Calculated properties

Sn2SiGeO8 (space group Imm2, orthorhombic) | PBEsol (remark: doubtful: the cell and its end members may not have kept one structure) | enthalpy of mixing ΔH_mix from the I41md end members SnGeO4 and SnSiO4 2.346 meV atom⁻¹